Calculated properties

[r2SCAN+rVV10] bare TiN(100), reaction SiH2(NEt2)2 → SiH2(NEt2)* + NEt2* (dissociative adsorption), 1.16 nm² cell (remark: crowded by its periodic images; its electronic state is in doubt): d(Si–N) at the TS (bond cleaved) = 3.55 Å, lower bound on the size of the imaginary frequency along the reaction coordinate at the TS = 83 cm^-1